Ta2MoRh in P4/mmm by DFT (r2SCAN) → reflectance (450 nm) 57 %, reflectance (550 nm) 63 %, reflectance (633 nm) 58 %, reflectance (650 nm) 58 %
YPt<sub>5</sub>Sn<sub>2</sub> in Immm, #71 by DFT (r2SCAN) → reflectance (450 nm) 50 %, reflectance (550 nm) 53 %, reflectance (633 nm) 55 %, reflectance (650 nm) 55 %